DFT results

Si2N2O, PKA on the N sublattice, sinoite structure, axes c < b < a, bonded to 3 Si, 200-atom cell at 0 K, kicked along [0.71 -0.33 1], 32° from pointing at a bonded neighbour, on a line that passes 0.9 Å from the Si atom 1.4 Å ahead, one trajectory after a recoil of 29.7 eV by RPBE on r2SCAN geometries (remark: not checked against measurements) -> stored defect energy after relaxation 9.10 eV